3-cation-layer free-standing (110) slab of NaCl-type ZnO (Fm-3m), adsorbate-free; r2SCAN+rVV10 (remark: not checked against measurements; it may have no barrier to the lower form; only metastable); average bond length in cation layer 1 from the surface (averaged over both surfaces): 2.099 angstrom; average bond length in cation layer 2 from the surface (averaged over both surfaces): 2.103 angstrom
amorphous SiO$_{2}$ surface bearing 4.1 OH groups per nm², reaction Ru(chd)(CO)3 → Ru(chd)(CO)2* + CO (Ru(chd)(CO)3 = tricarbonyl(1,3-cyclohexadiene)ruthenium) at a full inhibitor layer of butylphosphonic acid (bound by BuPO3H2 + OH* → PC4H10O3* + H2O; 3.4 per nm²), surface cell area 1.45 nm²; optB88-vdW//r2SCAN+rVV10 (remark: not checked against measurements; from a constrained structure, not a true saddle; one patch of a glass that a learned potential made; the slab has a lower form); ΔE$_{TS}$ (vs. separated reactants): 3.17 eV; energy barrier with respect to the adsorbed state: 4.16 eV; change in transition-state energy due to the inhibitor (inhibited − uninhibited, most favorable site on each): 2.58 eV
monoclinic HfO$_{2}$, point defect Ru$_\text{i}$, charge +2, spin 1, about Ci symmetry, nucleus: Hf with 7 O at 2.02 to 2.29 Å, 4.73 Å from the atom with the most spin, mean of 2 alike; DD-PBE0 on HSE06 geometries (remark: hardly checked against measurements for such a metal; the ground state is unsure; the isotropic part lacks core polarization); isotropic hyperfine coupling constant of ¹⁷⁷Hf: 4.16 MHz; ¹⁷⁷Hf dipolar HFC A$_{dip}$ (A∥ = A$_{iso}$ + 2A_dip): 0.55 MHz
the gas-phase dissociation InFI⁻ → InI + F⁻; ωB97M-V//ωB97X-D3(BJ) (remark: not checked against measurements); ΔE$_{diss}$(0 K): 2.80 eV
gas-phase dissociative electron attachment e⁻ + BMe2Cl → BMeCl + CH3⁻; r2SCAN-D4//ωB97X-D3(BJ) (remark: not checked against measurements); 0 K thermochemical limit for the reaction: 4.26 eV
rhombohedral Li$_{5}$Tl$_{2}$ (R$\bar{3}$m, rhombohedral), geometry optimized at the r²SCAN level; r2SCAN with spin–orbit coupling + Boltzmann transport with a constant relaxation time (remark: the same calculation in r2SCAN missed its lab check on Hall coefficients for a constant mean free path; a component's sign depends on the scattering that is assumed); ordinary R$_{H}$ at 295 K (H ∥ a, low-field limit, negative if electron-like): -1.28 ×10⁻¹⁰ m³/C; ordinary weak-field Hall coefficient at 295 K with the field along the c axis (negative for electron-like carriers): 1.85 ×10⁻¹⁰ m³/C; ordinary Hall coefficient R$_{0}$ in the weak-field limit at 295 K, averaged over directions (negative for electron-like carriers): -0.236 ×10⁻¹⁰ m³/C
indium gallium oxide (amorphous, 1 In per 2 Ga), In atom (with a share of the trapped electrons; neighbours O at 2.11, 2.14 and 2.20 Å; nearest metal Ga at 2.69 Å; 3.51 Å from the defect) at interstitial H (charge -1; as a hydroxyl; nearest metals Ga at 2.5 Å, In at 2.6 Å, Ga at 2.6 Å, In at 2.8 Å and Ga at 2.9 Å); HSE06 ΔSCF on r2SCAN geometries (remark: not checked against measurements; a learned potential made the glass; metals trap two of the electrons, and in HSE06 such forms are almost never as stable as charge +1; includes a lasting rearrangement of the glass; without the cell's charged background, about 0.2 eV higher per unit of positive charge); In 3d binding energy relative to the average for indium in the defect-free film: -0.07 eV
gas-phase dissociative electron attachment e⁻ + Si(vinyl)Cl3 → SiCl3 + C2H3⁻; r2SCAN-D4//ωB97X-D3(BJ) (remark: not checked against measurements); 0 K thermochemical limit for the reaction: 3.48 eV
rearranged configuration of the OH-covered amorphous InGaZnO$_{4}$ surface after exchange of 6.9 OH groups per nm² for Cl, removal of one surface atom as GaCl3(g), 1.16 nm² supercell; HSE06//r2SCAN+rVV10 (remark: not checked against measurements; a rebuilt layer, which a real surface needn't reach; an upper bound; one patch of a glass that a learned potential made); removal energy at the easiest site found, with any ligands taken from the surface: 2.98 eV
Si-terminated C40 TaSi$_{2}$(10$\bar{1}$1) with a flat, clean surface, termination whose top layer sits 0.50 Å above the next (Si/Ta) layer, primitive surface unit cell; LAK + Boltzmann transport (remark: the same calculation in r2SCAN missed its lab check on pure metals); degree of diffuse electron scattering, 1 - p (0 when purely specular): 0.613; excess resistivity × film thickness per surface, thick-film limit, mean over current directions: 24.37 μΩ cm nm; (ρ − ρ$_{bulk}$)·d per surface of a thick film, current parallel to [1$\bar{2}$10]: 15.18 μΩ cm nm; (ρ − ρ$_{bulk}$)·d per surface of a thick film, current parallel to [10$\bar{1}$$\bar{2}$]: 33.45 μΩ cm nm; surface diffuseness 1 − p of the unrelaxed structure (0 = fully specular): 0.601; resistivity increase due to surface scattering times film thickness, per surface, for thick films with specularity set to zero: 39.73 μΩ cm nm
h-BN (P6$_{3}$/mmc, hexagonal), point defect Si$_\text{B}$; r2SCAN+rVV10 with HSE06 band edges (remark: a charge may not be stable; such peaks were too low in GaN; this method missed its lab check on levels); luminescence band maximum for radiative capture of a hole by the defect with charge 0: 1.74 eV
a-HfO$_{2}$-coated a-InGaZn$_{4}$O$_{7}$, Hf atom (bonded to 6 O at 1.98 to 2.20 Å; 1.7 Å into the amorphous HfO2 from the interface) in a stack; r2SCAN ΔSCF on HSE06 geometries (remark: atoms' shifts narrowly missed their lab check; one small model of the interface; the frozen core made Hf's shifts 21% too large in test molecules); Hf 4f binding energy shift relative to the average inside the amorphous HfO$_{2}$: -0.10 eV
formation of the [Si(C$_{6}$H$_{6}$O$_{7}$)(OH)$_{3}$]⁻ anion by H⁺ release from aqueous [Si(C$_{6}$H$_{6}$O$_{7}$)(OH)$_{2}$(H$_{2}$O)], ligand, in any protonation state: citrate; PBE0-D3(BJ)/SMD//B3LYP-D4 with no outer waters and a literature proton hydration energy (remark: the same calculation in ωB97M-V/SMD missed its lab check; the method's mean absolute error on like measurements is 4.1 log units); ionisation constant pKa at 25 °C: 0.5
the gas-phase ligand exchange NbF5 + SiCl4 → NbClF4 + SiCl3F; transition-state theory with Eckart tunneling on ωB97M-V//ωB97X-D3(BJ) (remark: not checked against measurements); log10 k$_{HPL}$ at 100 °C (k in cm³/molecule/s): -23.0; log10 k$_{HPL}$ at 200 °C (k in cm³/molecule/s): -21.2; log10 k$_{HPL}$ at 300 °C (k in cm³/molecule/s): -20.0; log10 k$_{HPL}$ at 400 °C (k in cm³/molecule/s): -19.1
the reaction SiF* + H* → HF* + Si* on Si/Ti-terminated C54-TiSi2(131) (axes a < b < c); rev-vdW-DF2 (remark: not checked against measurements); ΔE$_{rxn}$ (species adsorbed separately): 0.55 eV
an extra Cu atom in porous organosilicate glass (SiCOH) with two methyl groups to three Si, Fermi level at mid-gap; DD-PBE0 on r2SCAN geometries (remark: not checked against measurements; the glass is a bond-switching model); minimum-energy charge state q: 1 e